Mg₂RuO₄ (space group P4₁22) by r²SCAN, from the elastic constants => polycrystalline longitudinal sound velocity 7.35 km/s, vt (polycrystal) 3.79 km/s, Debye temperature θD calculated from elastic constants 568 K